First-principles data

With DFT (r2SCAN), we obtain for CoSb3 (space group Im-3) a mean phonon frequency (Co) of 237 cm-1 and a mean phonon frequency (Sb) of 136 cm-1.
Calculations on PrBi2O4I (space group P4/mmm) with DFT (r2SCAN) yield a mean phonon frequency (Pr) of 140 cm-1, a mean phonon frequency (Bi) of 106 cm-1, a mean phonon frequency (O) of 367 cm-1 and a mean phonon frequency (I) of 69 cm-1.
With r2SCAN+rVV10, we obtain for Rb3Cu2Cl7 (space group Ccce) a mean phonon frequency (Rb) of 72 cm-1, a mean phonon frequency (Cu) of 151 cm-1 and a mean phonon frequency (Cl) of 154 cm-1.
Calculations on CdZnTeSe (space group Cc) with r2SCAN+rVV10 yield a mean phonon frequency (Cd) of 98 cm-1, a mean phonon frequency (Zn) of 140 cm-1, a mean phonon frequency (Te) of 114 cm-1 and a mean phonon frequency (Se) of 152 cm-1.
With DFT (r2SCAN), we obtain for Zr3GeO8 (space group I-42m) a mean phonon frequency (Zr) of 224 cm-1, a mean phonon frequency (Ge) of 293 cm-1 and a mean phonon frequency (O) of 468 cm-1.
With DFT (r2SCAN), we obtain for Co5Ge (space group Cmmm) a mean phonon frequency (Co) of 197 cm-1 and a mean phonon frequency (Ge) of 172 cm-1.
With DFT (r2SCAN), we obtain for Mg2Rh3O8 (space group C2/m) a mean phonon frequency (Mg) of 294 cm-1, a mean phonon frequency (Rh) of 250 cm-1 and a mean phonon frequency (O) of 450 cm-1.
With r2SCAN+U, we obtain for Cr2ReO6 (space group P4_2/mnm) a mean phonon frequency (Cr) of 319 cm-1, a mean phonon frequency (Re) of 203 cm-1 and a mean phonon frequency (O) of 498 cm-1.
Calculations on Sr6TeSe3S2 (space group C2/m) with r2SCAN+rVV10 yield a mean phonon frequency (Sr) of 116 cm-1, a mean phonon frequency (Te) of 106 cm-1, a mean phonon frequency (Se) of 122 cm-1 and a mean phonon frequency (S) of 183 cm-1.
With r2SCAN+rVV10, we obtain for YbIn2Se4 (space group Cccm) a mean phonon frequency of 119 cm-1, a Debye temperature of the mean phonon frequency of 229 K, a widest phonon gap of 12 cm-1, a zero point energy of 22.2 meV/atom and an isochoric specific heat at 298 K of 0.235 J/(g K).
With r2SCAN+rVV10, we obtain for WMoSeS3 (space group P3m1) a mean phonon frequency (W) of 173 cm-1, a mean phonon frequency (Mo) of 244 cm-1, a mean phonon frequency (Se) of 198 cm-1 and a mean phonon frequency (S) of 328 cm-1.
With DFT (r2SCAN), we obtain for Ba3WO6 (space group P-1) a mean phonon frequency (Ba) of 101 cm-1, a mean phonon frequency (W) of 181 cm-1 and a mean phonon frequency (O) of 372 cm-1.
With r2SCAN+U, we obtain for CoIrAsO6 (space group P-31c) a mean phonon frequency (Co) of 181 cm-1, a mean phonon frequency (Ir) of 198 cm-1, a mean phonon frequency (As) of 269 cm-1 and a mean phonon frequency (O) of 482 cm-1.
With DFT (r2SCAN), we obtain for Be2Ge2AsP3 (space group C2) a mean phonon frequency (Be) of 505 cm-1, a mean phonon frequency (Ge) of 204 cm-1, a mean phonon frequency (As) of 191 cm-1 and a mean phonon frequency (P) of 315 cm-1.
With DFT (r2SCAN), we obtain for NH4LiBeF4 (space group Pna2_1) a mean phonon frequency (Li) of 458 cm-1, a mean phonon frequency (Be) of 719 cm-1, a mean phonon frequency (N) of 623 cm-1, a mean phonon frequency (H) of 1746 cm-1 and a mean phonon frequency (F) of 283 cm-1.
With DFT (r2SCAN), we obtain for SmMg2H7 (space group P4_12_12) a mean phonon frequency (Sm) of 107 cm-1, a mean phonon frequency (Mg) of 246 cm-1 and a mean phonon frequency (H) of 988 cm-1.